compound & symmetry & case & functional & remark & diffusion barrier in the (001) plane without zero-point correction [eV] & diffusion barrier in the (001) plane with r2SCAN zero-point correction [eV] \\
\hline
TiAl3 & I4/mmm & Br migration by the interstitial mechanism, at rest Br takes a site of Al and pushes that atom out & RPBE on rescaled r2SCAN geometries & not checked against measurements & 0.98 & 0.99 \\